Computed values

At the PBE0-D3(BJ)//ωB97X-D3(BJ) level, dissociative ionization of gaseous CHClI into CHI + Cl⁺ + 2 e⁻ by electron impact (remark: not checked against measurements; a ground state's spin is unsure) shows a thermochemical reaction threshold ΔE(0 K) of 16.95 eV.

At the r2SCAN+rVV10 level, the etch step (*Si)3Si(OH) + HBr(g) → (*Si)3SiBr + H2O(g) (HBr replacing OH) on OH-Si(111) (every atop Si site bearing one OH) (cell area 1.15 nm²) (remark: not checked against measurements) shows a net energy change from isolated reactants to isolated products of -0.29 eV, an adsorbed product complex energy with respect to the isolated reactants of -0.53 eV and an energy required to desorb the volatile reaction product of 0.24 eV.

At the DFT-r2SCAN level, Fe diffusion via vacancies in titanium nitride (TiN) [Fm3̄m] (on the N sublattice, in a pair with one N vacancy) (remark: not checked against measurements; activation energies built on it missed their lab check) shows a migration barrier in all three dimensions of 2.50 eV and an energy of the highest solute–vacancy exchange transition state above the lowest-energy solute–vacancy pair of 0.64 eV.

At the r2SCAN-D4//ωB97X-D3(BJ) level, electron-impact ion-pair formation from gas-phase RuBr₂(CO)₂ giving RuBr(CO)₂⁺ and Br⁻ (remark: not checked against measurements) shows a thermochemical reaction threshold ΔE(0 K) of 8.01 eV.

According to scalar-relativistic MP2, an isolated neutral P–Ir atom pair (lowest state found, referenced to the free atoms) (remark: not checked against measurements) has an interatomic potential at 0.5 Å of 1623.6 eV, an interatomic potential at 0.6 Å of 896.6 eV, an interatomic potential at 0.7 Å of 529.9 eV and an interatomic potential at 0.8 Å of 323.5 eV.

According to rev-vdW-DF2//r2SCAN+rVV10, trimethylaluminium adsorbed on clean cobalt (0001) surface (surface cell area 0.84 nm²) (remark: this method missed its lab check on desorption; a lower, reacted state exists; the adsorbed molecule has a nearly broken bond) has a non-dissociative adsorption energy (negative if bound) of -1.35 eV.

According to RPBE//r2SCAN+rVV10, the reaction aniline → NHPh* + H* (by N-H scission, with the H going to the surface's O) on (2×1)-O/W(110) with 1/2 ML of O at 3-fold sites (surface cell area 1.13 nm²) (remark: not checked against measurements) has an energy of the adsorbed products relative to the separated reactants, with surface annealing of 0.74 eV.

According to r2SCAN ΔSCF, a Mo atom (bonded to 1 O at 2.14 Å, 8 Mo at 2.64 to 3.17 Å and 1 Nb at 3.13 Å; bonded to the added Nb; in the electrode's outer plane) at Nb on Al's site (2.1 Å into the amorphous Al2O3 from the electrode's outer plane) in a stack of amorphous Al2O3 between Mo(110) electrodes with 6.2 more O per nm² (remark: atoms' shifts narrowly missed their lab check; one small model of the interface; the stack has a lower, rebuilt form) has a XPS binding-energy shift of Mo 3d from the same atom's defect-free value of -0.12 eV.

According to r2SCAN with semicore states, an In atom (bonded to 6 O at 2.15 to 2.42 Å) in a-In₂O₃ (quenched structure 4, no defects) (remark: such values missed their lab check, which had only other elements; a learned potential made the glass) has an indium-115 quadrupolar coupling C_Q of 137 MHz.

At the HSE06 + transition-state theory with r2SCAN prefactors level, missing oxygen atom in amorphous In-Ga-Zn oxide with In, Ga and Zn in the atomic ratio 2:3:1 (174-atom supercell, sample 5) (remark: a learned potential made the glass; not checked against measurements) shows an E_a from an Arrhenius fit of the defect diffusivity over 100–400 °C, charge state +2 of 1.39 eV and a log D_0 (base 10, D_0 in cm²/s) from the Arrhenius relation D = D_0 exp(-E_a/kT), q = +2, 100 to 400 °C of -2.1.

According to r2SCAN+rVV10, one H2O molecule in low-density a-SiO₂ (min.-energy site, 1 cell, d(center–nearest atom) = 2.69 Å in pristine glass, min. contact d(H···O) = 2.11 Å) (remark: not checked against measurements; the glass is a bond-switching model) has a ΔE_sol (free gas → dissolved state, negative if exothermic) of -0.48 eV and a zero-point vibrational energy (ZPVE) correction to the solution energy of 0.08 eV.

According to HSE06 on r2SCAN geometries, an In atom (bonded to 5 O; to 4 O without the defect; 3.26 Å from the defect) at an O vacancy holding one H (charge -1; as H on metal; the missing O was bonded to 3 In and 1 Zn; nearest metals In at 2.0 Å, In at 2.1 Å, Zn at 2.3 Å, In at 2.5 Å and Zn at 3.3 Å) in amorphous In-Ga-Zn oxide (In:Ga:Zn = 2:1:1) (remark: such values missed their lab check, which had only other elements; a learned potential made the glass; it may ionize in a larger cell; metals trap two of the electrons, and in HSE06 such forms are almost never as stable as charge +1; includes a lasting rearrangement of the glass) has an indium-115 quadrupolar coupling C_Q of -177 MHz.